Q: What does ωB97M-V/SMD//B3LYP-D4 give for Si-O bond breaking by OH⁻ (aqueous, SiO_xN_y cluster model SiF3-OSi(NH2)3) (plus 3 explicit H2O, etchant conc. 1 M, proceeding associatively) (remark: this method missed its lab check)?
A: The Gibbs free energy change from the separated reactants to the product complex at 25 °C is -59.5 kJ mol⁻¹.

Task: estimate the ωB97M-V/SMD//B3LYP-D4 result for aqueous-phase rupture of the Ga–O linkage in Ga(OH)2(H2O)-OGa(OH)2(H2O), a cluster mimicking Ga2O3, by a pair of HF molecules (3 extra explicit H2O, [preassociated etchant] = 1 M, via initial coordination of the entering group to the metal) (remark: this method missed its lab check; includes the metal's uptake of water; the metal may hold too few waters; forms with a further bridge, which can be much lower, were left out).
Answer: Gibbs free energy change from the separated reactants to the product complex at 25 °C -37.9 kJ mol⁻¹

Q: What does ωB97M-V/C-PCM//B3LYP-D4 give for the aqueous cleavage of the Si-N bond of Si(NHSiH3)2(OH)-NHSiH3 (a cluster model of silicon nitride) by water (helped by ethylenediamine) (3 further explicit waters, etchant at 1 mol/L, associative path) (remark: this method missed its lab check)?
A: The Gibbs free energy change from the separated reactants to the product complex at 25 °C is -1.8 kJ mol⁻¹.

Task: estimate the r2SCAN-D4/SMD//B3LYP-D4 result for Si(OH)3–OSi(OH)3 + H3O⁺(aq) (Si–O acid hydrolysis, SiO2 cluster model) (plus 4 explicit H2O, etchant conc. 1 M, proceeding associatively) (remark: this method missed its lab check; probably too high, as the hydronium must stay beside the bond).
Answer: Gibbs free energy change from the separated reactants to the product complex at 25 °C 27.2 kJ mol⁻¹

Q: What does ωB97M-V/C-PCM//B3LYP-D4 give for water attack on cluster-modeled SiGe (Si(GeH3)2F-GeH3) with Si-Ge bond rupture in aqueous solution (associative pathway in pure water, 3 extra explicit H2O) (remark: this method missed its lab check)?
A: The Gibbs free energy change from the separated reactants to the product complex at 25 °C is -55.1 kJ mol⁻¹.

Q: What does LC-ωPBE-D3(BJ)/SMD//B3LYP-D4 give for Si–H bond scission by H2F3⁻(aq) in the Si(OSiH3)3–H cluster representing the native oxide of Si (plus 3 explicit H2O, etchant conc. 1 M, proceeding associatively) (remark: this method missed its lab check)?
A: The Gibbs free energy change from the separated reactants to the product complex at 25 °C is -65.0 kJ mol⁻¹.

Q: What does ωB97M-V/SMD//B3LYP-D4 give for the aqueous cleavage of the B-N bond of B(NH2)(OH)-NHB(NH2)2 (a cluster model of boron nitride) by OH⁻ (plus 3 explicit H2O, etchant conc. 1 M, proceeding associatively) (remark: this method missed its lab check)?
A: The Gibbs free energy change from the separated reactants to the product complex at 25 °C is -12.4 kJ mol⁻¹.

Task: estimate the ωB97M-V/C-PCM//B3LYP-D4 result for the aqueous cleavage of the Ge-O bond of Ge(OH)3-OSi(OH)3 (a cluster model of SiGe's oxide) by H2O2 (keeping its O-O bond) (3 further explicit waters, etchant at 1 mol/L, associative path) (remark: this method missed its lab check).
Answer: Gibbs free energy change from the separated reactants to the product complex at 25 °C 39.4 kJ mol⁻¹